First-principles data

According to DFT (r2SCAN), Fe2NiInN (P4/mmm, tetragonal) has an elastic tensor component C11 of 297 GPa, an elastic tensor component C12 of 88.5 GPa, an elastic tensor component C13 of 111 GPa, an elastic tensor component C33 of 282 GPa, an elastic tensor component C44 of 81.7 GPa and an elastic tensor component C66 of 75.5 GPa.